At the B1WC level, NaBe$_{4}$As$_{3}$ [R$\bar{3}$m, rhombohedral] shows a calculated maximum gap around the Fermi energy of 1.379 eV and a calculated energy separation between the highest filled and lowest empty states of 1.379 eV.

At the HSE06 level, a Si-on-As substitution in Tl$_{2}$CuAsO$_{4}$ [P2$_{1}$, monoclinic] (1 in 4) shows a calculated maximum gap around the Fermi energy of 2.019 eV, a calculated energy separation between the highest filled and lowest empty states of 2.019 eV, a total spin magnetic moment of the cell of 1 μB and a maximum local spin moment of 0.489 μB.

At the HSE06 level, a S-on-O substitution (site 3 of 4) in K$_{6}$CuSi$_{2}$O$_{8}$ [P$\bar{1}$, triclinic] (12.5% S) shows a calculated maximum gap around the Fermi energy of 2.926 eV, a calculated energy separation between the highest filled and lowest empty states of 2.926 eV, a total spin magnetic moment of the cell of 1 μB and a maximum local spin moment of 0.634 μB.

According to HSE06, PbCo$_{2}$F$_{6}$ [P$\bar{3}$1m, trigonal] (remark: doubtful) has a calculated maximum gap around the Fermi energy of 4.718 eV.

According to GGA-PBEsol, an I-on-Br substitution in Cs$_{2}$PoCl$_{2}$Br$_{4}$ [I4/mmm, tetragonal] (1 in 16) has a calculated maximum gap around the Fermi energy of 2.362 eV and a calculated energy separation between the highest filled and lowest empty states of 2.362 eV.

According to LC-ωPBE, the neutral Te self-interstitial in HgZn$_{5}$S$_{3}$Te$_{3}$ [P3m1, trigonal] (36-atom cell) has a calculated maximum gap around the Fermi energy of 5.756 eV and a calculated energy separation between the highest filled and lowest empty states of 5.756 eV.

At the rVV10 level, Ga$_{15}$Al$_{9}$Se$_{12}$P$_{2}$S$_{10}$ [Cm, monoclinic] (close pair) shows a calculated maximum gap around the Fermi energy of 0.604 eV and a calculated energy separation between the highest filled and lowest empty states of 0.604 eV.

According to DD-r2SCANH, a Sb-on-Se substitution in K$_{2}$HgSeTe [P2$_{1}$/m, monoclinic] (1 in 6) has a calculated maximum gap around the Fermi energy of 1.897 eV, a calculated energy separation between the highest filled and lowest empty states of 1.897 eV, a total spin magnetic moment of the cell of 1 μB and a maximum local spin moment of 0.538 μB.